crystal  system  theory  remark  result
unsupported 2-cation-layer Hf0.5Zr0.5O2 (010) slab cleaved from the antipolar Pbca phase  orientation given in the axes of a 10.0 × 5.2 × 5.1 Å cell, Hf planes alternating with Zr planes, both faces clean  r2SCAN+rVV10  not checked against measurements; the film left that phase as it relaxed, and what it became depends on the search  distance between cation planes 1 and 2, counting from the side with the higher vacuum potential 2.317 angstrom
a free-standing (111) film of 5 cation layers cut from polar orthorhombic (Pca21) HfO2  polar axis c, with 1 × (Cl⁻ added on the positive face and H⁺ added on the negative face) per 45 Å² cell  r2SCAN+rVV10  not checked against measurements  vertical distance from cation layer 1 to cation layer 2, counted from the surface with positive bound charge 2.940 angstrom; vertical distance from cation layer 2 to cation layer 3, counted from the surface with positive bound charge 2.934 angstrom; vertical distance from cation layer 3 to cation layer 4, counted from the surface with positive bound charge 2.942 angstrom; vertical distance from cation layer 4 to cation layer 5, counted from the surface with positive bound charge 2.927 angstrom